Task: estimate the HSE06 on r2SCAN geometries result for an O atom (bonded to 2 In, 1 Ga and 1 Zn; 3.23 Å from the defect) at interstitial H (charge -1; as a hydroxyl; nearest metals Ga at 2.5 Å, In at 2.7 Å, Ga at 2.8 Å, In at 3.0 Å and Zn at 3.1 Å) in amorphous In-Ga-Zn-O (In:Ga:Zn = 1:1:2) (remark: such values missed their lab check; a learned potential made the glass; the structure isn't a minimum in HSE06; metals trap two of the electrons, and in HSE06 such forms are almost never as stable as charge +1; includes a lasting rearrangement of the glass).
Answer: oxygen-17 quadrupolar coupling C_Q 1.04 MHz